Calculated properties

crystal	space group	method	formation energy referenced to the P42/mnm phases of GaAs and GaSb [meV atom⁻¹]
Ga4Sb3As	No. 38	DFT-PBEsol	17.34